DFT results

With r2SCAN, we obtain for Al4 Nb1 Zr1 (space group P6/mmm, no. 191) (remark: doubtful: the cell and its end members may not have kept one structure) an excess enthalpy over a mechanical mixture of P6/mmm NbAl₂ and P6/mmm ZrAl₂ of 42.41 meV atom⁻¹.